compound	symmetry	system	theory	remark	result
wurtzite AlN	P63mc	Cl on N's site, charge -1, spin 1/2, about Cs symmetry, nucleus: Al with 4 N at 1.87 to 1.90 Å, 5.22 Å from the atom with the most spin, mean of 2 alike	DD-PBE0 on HSE06 geometries	the sign means little, as η is near 1	quadrupole coupling eQVzz/h of ²⁷Al -2.47 MHz
α-Al2O3	R-3c, #167	nearest-neighbor v(Al)–F(O) pair, charge -1, spin 1/2, about C1 symmetry, nucleus: Al with 6 O at 1.75 to 2.08 Å, 1.94 Å from the atom with the most spin	PBEsol on HSE06 geometries	-	quadrupole coupling eQVzz/h of ²⁷Al -5.24 MHz; net spin on the atom (in its Voronoi cell) -0.004 electrons